Computed values

With rSCAN, we obtain for CsRbLi2Br3Cl in Amm2, #38 (remark: doubtful: it includes the strain energy of another functional's geometry) a mixing enthalpy with respect to Amm2 CsRbLi2Br4 and Amm2 CsRbLi2Cl4 of 9.656 meV/atom.